DFT results

At the rev-vdW-DF2 level, the band of the Si-O stretch of OH bonded to Si (the lower in wavenumber of 2 such; one mode per cell) at the reacting site after the step O-H* + SiMe3(NC4H8) → O-SiMe2(NC4H8)* + CH4 on amorphous SiO2 with 4.1 OH/nm² (1.5 nm² cell) (remark: one small patch, and a learned potential made the glass; the product may have lower forms) shows an average length of the stretching bonds of 1.639 Å.